First-principles data

compound; space group; system; method; remark; formation energy [eV]
ordered Hf0.5Zr0.5S2; P2/m; Zr_Hf^{×}, supercell size: 24 atoms, reference: pure elements; optB88-vdW; doubtful: it includes the strain energy of another functional's geometry; 0.20
ScNi2Si2; I4/mmm; Ni_Si^{×}, supercell size: 25 atoms, reference: pure elements; MACE-MPA-0 (machine-learned potential); -; 1.36
HgZn2SeTe2; P3m1; V_Te^{×} (next to 3 Hg and 1 Zn), supercell size: 24 atoms, reference: pure elements; MACE-MPA-0+D3(BJ) (machine-learned potential); -; 1.05
SnGe2; P3m1; V_Sn^{×} (site 2 of 2), Ge-rich limit, 24-atom supercell; SevenNet-0 (machine-learned potential); -; 0.90
Al6P5As; Pmm2; H_i^{×}, supercell size: 24 atoms, reference: pure elements; PET-OMat-S (machine-learned potential); -; 1.49
MgZn3O4; Pmm2; neutral O vacancy (next to 1 Mg and 3 Zn), under -1% of biaxial strain in the (001) plane, 32-atom cell, from the pure elements; MACE-MPA-0+D3(BJ) (machine-learned potential); -; 4.74
ordered Hg0.75Zn0.25Se0.5Te0.5; P1; Te_Zn^{×}, supercell size: 32 atoms, reference: pure elements; r2SCAN; -; 2.25
ordered Mg0.5Zn0.5O; P3m1; V_O^{×} (next to 1 Mg and 3 Zn), supercell size: 36 atoms, reference: pure elements; PBEsol; -; 4.30
α-GeTe; R3m; Te_i^{×}, Ge-rich limit, 32-atom supercell; LDA; doubtful: it includes the strain energy of another functional's geometry; 3.35
CsPb2Br5; I4/mcm; V_Cs^{×}, supercell size: 32 atoms, reference: pure elements; PET-MAD-S 1.6+D3(BJ) (machine-learned potential); -; 4.46
ordered Sn0.5Ge0.25Si0.25O2; C2; V_O^{×} (site 1 of 4), supercell size: 24 atoms, reference: pure elements; PBE; -; 3.21
γ-In2Se3; -; Cu_i^{×}, Se-rich limit, 30-atom supercell; LDA; doubtful: it includes the strain energy of another functional's geometry; 0.38